Simulation summary

gas-phase DEA reaction SeO₂F + e⁻ → SeOF + O⁻
functional: B2GP-PLYP-D3(BJ)//ωB97X-D3(BJ)
remark: not checked against measurements
minimum energy thermochemically required for the reaction at 0 K: 1.01 eV

zinc-blende Ge₀.₅Si₀.₅ (F-43m, #216), niobium-on-silicon substitution (Nb_Si)
functional: r²SCAN with HSE06 band edges
remark: a charge may not be stable
highest stable defect charge state: 1 e

MeOH adsorbed on fluorinated monoclinic ZrO2(-111), with 18.0 F per nm², associative (non-dissociative) adsorption at 0.75 nm⁻²
functional: r²SCAN+rVV10
remark: the surface is metastable, as it has a lower form; a bond of the surface opens
Bader charge on the adsorbate (net, positive for electron loss): 0.09 e
ΔE_vac on adsorption: -0.48 eV

gaseous CF3CH2, name: 2,2,2-trifluoroethyl radical
functional: r²SCAN-D4//ωB97X-D3(BJ)
remark: this method's mean absolute error is over its lab check's limit
electron affinity E(optimized neutral) − E(optimized anion): 1.30 eV

NaCl-type MgO with 2 Be substituted for Mg per 16 formula units, one quasi-random cell, (001) film at -2% biaxial strain, space group P1, pseudocubic axes a ≤ b, single domain at 0 K and fixed strain
functional: r²SCAN+rVV10 with PBEsol's Born charges and ε∞
remark: this method missed its lab check; r2SCAN+rVV10 misses the rise in permittivity seen in real (Be,Mg)O films
average static dielectric constant: 9.78
static dielectric constant εs normal to the film plane: 11.2
static κ along the a axis: 8.52
static dielectric tensor component εbb: 9.60
c-axis static dielectric constant: 11.2

clean ruthenium (0001) surface, reaction [C6H5N]H* + Hf(NMe2)4 → [C6H5N]Hf(NMe2)3* + HNMe2 (Hf(NMe2)4 = tetrakis(dimethylamido)hafnium) at a full inhibitor layer of aniline (bound by aniline → C6H6N* + ½ H2; 1.9 per nm²), in-plane cell area 1.57 nm²
functional: r²SCAN+rVV10
shorter of the two H-N distances involved in the reaction at the transition state: 1.32 Å
longer active H-N distance in the transition state: 1.33 Å
shorter of the two Hf-N distances involved in the reaction at the transition state: 2.27 Å
longer active Hf-N distance in the transition state: 2.39 Å

CHNCC adsorbed on Al/Co-terminated CoAl(110)
functional: optB88-vdW//rev-vdW-DF2
remark: the same calculation in rev-vdW-DF2 missed its lab check
formation energy taking CH₄(g), NH₃(g) and H₂(g) as reference states: 5.10 eV

uncharged 180° domain wall in an NbOI2-type monolayer of NbOCl2, at +2% strain along the metal-oxygen chain axis with the other axis held, started within a pair of chains, two walls per 2 cells
functional: PBEsol
remark: not checked against measurements; the wall may be at a saddle, and functionals differ widely
DW energy EDW (negative if the striped state is preferred): 1.48 meV/Å
ratio of the peak polar displacement between domain walls to that of the monodomain layer: 0.98

thermal ALD of NiAl on Al/Ni-terminated NiAl(110) from Ni(CO)4, then Al(CH3)3, then H2, doses: 10 Pa for 2 s then 100 Pa for 10 s then 100 Pa for 10 s, with 5 s purges
functional: a mean-field microkinetic model on r²SCAN+rVV10//rev-vdW-DF2 (worse than guessing on published processes)
remark: this model missed its lab check; growth from the precursor alone may be false; the model has no sink for the precursor's carbon, so any that stays limits growth; unlimited, CVD-like growth from an endless supply of gas, off the film's composition
net growth per cycle (GPC) of Al at 400 °C: 35 atoms/nm²
net growth per cycle (GPC) of Ni at 400 °C: 17000 atoms/nm²

amorphous gallium zinc oxide with an atomic Ga:Zn ratio of 1:2, metal with the most spin at an O vacancy (charge +1)
functional: HSE06 on r²SCAN geometries
remark: not checked against measurements; a learned potential made the glass; the isotropic part lacks core polarization; such forms are almost never the stable ones; some sites may ionize in a larger cell; some sites aren't minima in HSE06
isotropic ⁶⁷Zn hyperfine coupling (mean over 8 sites where that is Zn): 311 MHz
isotropic ⁶⁷Zn hyperfine coupling (lowest of 8 sites where that is Zn): 194 MHz
isotropic ⁶⁷Zn hyperfine coupling (highest of 8 sites where that is Zn): 559 MHz
scatter (1σ) of the isotropic ⁶⁷Zn hyperfine coupling (over 8 sites where that is Zn): 112 MHz

Rh(111)/bcc Ta(110) CSL heterointerface containing O, 1 solute per 0.75 nm², 6:5 surface unit cell match, twist angle 19.5°, Ta strain -0.4% and -2.4%
functional: PBEsol
remark: the same calculation in r2SCAN missed its lab check; an idealized interface, with no sites tried inside the Ta; the conductor would break within itself first
Rice-Wang change in work of separation per solute atom, solute on the Rh fracture surface (negative if embrittling): 1.16 eV

gas-phase reaction In(guan)3 → In(guan)2 + guan, guan: N,N'-diisopropyl-2-dimethylamidoguanidinato
functional: r²SCAN-D4//PBE0-D3(BJ)
remark: not checked against measurements
enthalpy of bond dissociation at 298 K: 299.5 kJ mol⁻¹